{"formula": "Mo2Pd3", "sg": "I4/mmm, no. 139", "xc": "GGA-PBEsol", "density of states within about 0.2 eV of the Fermi level [states/eV per atom]": 0.889, "shear modulus (Hill average) [GPa]": 106.3, "Young's modulus (Hill average) [GPa]": 278.0, "elastic constant C11 [GPa]": 432.2, "elastic constant C12 [GPa]": 100.5, "elastic constant C13 [GPa]": 189.2}
{"formula": "2H-vanadium diselenide", "sg": "P63/mmc, no. 194", "xc": "LDA", "remark": "doubtful: the smearing may have much effect on the result", "density of states within about 0.2 eV of the Fermi level [states/eV per atom]": 0.793, "spin polarisation near the Fermi level [%]": -25.45, "largest spin moment on one atom [μB]": 0.551, "magnetocrystalline anisotropy (positive for an easy axis) [meV/atom]": -0.090, "magnetocrystalline anisotropy per volume (positive for an easy axis) [MJ/m³]": -0.688, "orbital moment of the most magnetic element [μB]": 0.000}
{"formula": "Zr5Zn", "sg": "P4/mmm, no. 123", "xc": "SG4", "density of states within about 0.2 eV of the Fermi level [states/eV per atom]": 1.321}
{"formula": "Au3Ag2In", "sg": "P2/m", "case": "(001) surface, 6.4 Å film", "xc": "HSE", "remark": "doubtful: the k-mesh, or the interpolation on it, may be too coarse", "density of states within about 0.2 eV of the Fermi level [states/eV per atom]": 0.321}
{"formula": "CsCl-type LaTl", "case": "(110) surface, 5.5 Å slab", "xc": "HSE", "density of states within about 0.2 eV of the Fermi level [states/eV per atom]": 0.765}
{"formula": "Ca4In2O", "sg": "I41/amd, no. 141", "case": "(001) surface, 13.7 Å slab", "xc": "BEEF-vdW", "density of states within about 0.2 eV of the Fermi level [states/eV per atom]": 0.750}
{"formula": "NbRu3Ni2Al4", "sg": "Amm2, no. 38", "case": "(010) surface, 8.4 Å slab", "xc": "HSE", "density of states within about 0.2 eV of the Fermi level [states/eV per atom]": 0.359}
{"formula": "PtCu4", "sg": "I4/m, no. 87", "case": "(001) surface, 5.5 Å slab", "xc": "HSE", "density of states within about 0.2 eV of the Fermi level [states/eV per atom]": 0.284}
{"formula": "Sc3Zr", "sg": "P-6m2", "xc": "r2SCAN+SOC", "density of states within about 0.2 eV of the Fermi level [states/eV per atom]": 1.826, "mean Fermi velocity [10⁵ m/s]": 2.064}
{"formula": "MgScNi", "sg": "P4/mmm, no. 123", "case": "(110) surface, 6.7 Å slab", "xc": "HSEsol", "density of states within about 0.2 eV of the Fermi level [states/eV per atom]": 0.500}
{"formula": "NbInS2", "sg": "P-6m2, no. 187", "xc": "OFR2", "density of states within about 0.2 eV of the Fermi level [states/eV per atom]": 0.368, "mean Fermi velocity [10⁵ m/s]": 4.244}
{"formula": "FeB-type zirconium monosilicide", "case": "(110) surface, 6.6 Å slab", "xc": "GGA-PBEsol", "density of states within about 0.2 eV of the Fermi level [states/eV per atom]": 0.471}
{"formula": "Mg2Hf2Pt3", "sg": "R-3m, no. 166", "case": "(10-11) surface, 3.9 Å slab", "xc": "HSE", "density of states within about 0.2 eV of the Fermi level [states/eV per atom]": 0.298}
{"formula": "MoNi2", "sg": "P6/mmm, no. 191", "case": "(10-11) surface, 10.2 Å slab", "xc": "BLYP", "density of states within about 0.2 eV of the Fermi level [states/eV per atom]": 1.017}
{"formula": "L10 FeNi", "sg": "P4/mmm", "case": "(110) surface, 3.5 Å film", "xc": "r²SCAN", "density of states within about 0.2 eV of the Fermi level [states/eV per atom]": 0.895, "spin polarisation near the Fermi level [%]": -68.83, "largest spin moment on one atom [μB]": 3.089}
{"formula": "Pt2AuZn6", "sg": "C2/m, no. 12", "case": "(010) surface, 5.7 Å slab", "xc": "r²SCAN", "remark": "doubtful", "density of states within about 0.2 eV of the Fermi level [states/eV per atom]": 0.370}
{"formula": "Y2PtAl", "sg": "P4/mmm, no. 123", "xc": "GGA-PBEsol", "density of states within about 0.2 eV of the Fermi level [states/eV per atom]": 0.391, "mean Fermi velocity [10⁵ m/s]": 4.897, "shear modulus (Hill average) [GPa]": 39.20, "Young's modulus (Hill average) [GPa]": 102.3, "elastic constant C11 [GPa]": 136.7, "elastic constant C12 [GPa]": 78.60}
{"formula": "TiFePt2", "sg": "I4/mmm", "case": "(100) surface, 3.8 Å film", "xc": "GGA-PBEsol", "remark": "doubtful", "density of states within about 0.2 eV of the Fermi level [states/eV per atom]": 0.979, "spin polarisation near the Fermi level [%]": -41.82, "largest spin moment on one atom [μB]": 2.734}
{"formula": "body-centered tetragonal tin", "sg": "I4/mmm, no. 139", "case": "(101) surface, 15.4 Å slab", "xc": "HSE", "density of states within about 0.2 eV of the Fermi level [states/eV per atom]": 0.538}
{"formula": "TiNb2Ru3", "sg": "P4/mmm, no. 123", "xc": "LDA", "density of states within about 0.2 eV of the Fermi level [states/eV per atom]": 1.001}
{"formula": "C40 NbSi2", "sg": "P6222", "case": "(0001) surface, 8.8 Å film", "xc": "GGA-PBEsol", "density of states within about 0.2 eV of the Fermi level [states/eV per atom]": 0.766}
{"formula": "ordered Ag3In0.5Al0.5", "sg": "R-3, no. 148", "case": "(11-20) surface, 3.8 Å slab", "xc": "GGA-PBEsol", "density of states within about 0.2 eV of the Fermi level [states/eV per atom]": 0.409}
{"formula": "VRh2", "sg": "Pnma, no. 62", "case": "(100) surface, 10.3 Å slab", "xc": "r2SCAN+SOC", "density of states within about 0.2 eV of the Fermi level [states/eV per atom]": 0.941}
{"formula": "Hf3Ir3GaGe2", "sg": "P-62m, no. 189", "xc": "GGA-PBEsol", "density of states within about 0.2 eV of the Fermi level [states/eV per atom]": 0.386, "shear modulus (Hill average) [GPa]": 100.3, "Young's modulus (Hill average) [GPa]": 260.3, "elastic constant C11 [GPa]": 370.6, "elastic constant C12 [GPa]": 150.9, "elastic constant C13 [GPa]": 145.5}
{"formula": "AuAg3", "sg": "Cmcm, no. 63", "xc": "TM", "density of states within about 0.2 eV of the Fermi level [states/eV per atom]": 0.308}
{"formula": "LaPtAuSi2", "sg": "P4/nmm, no. 129", "case": "(100) surface, 10.8 Å slab", "xc": "SCAN+rVV10", "density of states within about 0.2 eV of the Fermi level [states/eV per atom]": 0.470}
{"formula": "Ti6Ta2Mo", "sg": "P-3, no. 147", "xc": "GGA-PBEsol", "density of states within about 0.2 eV of the Fermi level [states/eV per atom]": 1.115}
{"formula": "tetragonal Sr2CoOsO6", "case": "(100) surface, 5.5 Å slab", "xc": "PBEsol+SOC", "remark": "doubtful", "density of states within about 0.2 eV of the Fermi level [states/eV per atom]": 0.515, "largest spin moment on one atom [μB]": 2.394, "largest orbital moment on one atom, in size [μB]": 0.125}
{"formula": "WSnS2Te2", "sg": "Cm, no. 8", "case": "isolated sheet, 1L nanosheet", "xc": "rVV10", "density of states within about 0.2 eV of the Fermi level [states/eV per atom]": 0.456}
{"formula": "Pd3Sn", "sg": "I4/mmm, no. 139", "xc": "HSE", "density of states within about 0.2 eV of the Fermi level [states/eV per atom]": 0.265, "mean Fermi velocity [10⁵ m/s]": 10.43}
{"formula": "CaFe2SiP", "case": "(100) film, about 8 Å thick, with Sr for the outermost Ca", "xc": "HSE", "density of states within about 0.2 eV of the Fermi level [states/eV per atom]": 0.166, "spin polarisation near the Fermi level [%]": 61.46, "largest spin moment on one atom [μB]": 2.786}
{"formula": "Al5Se8", "sg": "F-43m, no. 216", "case": "(001) surface, 5.2 Å slab", "xc": "r²SCAN", "density of states within about 0.2 eV of the Fermi level [states/eV per atom]": 0.382}